## MoP [P-6m2, no. 187], Mn replacing Mo
r2SCAN results
Bader charge of Mn: 0.83 e
magnetic moment of Mn: 2.87 μB
relaxation volume: -1.1 Å³
shortest Mn-P distance: 2.43 Å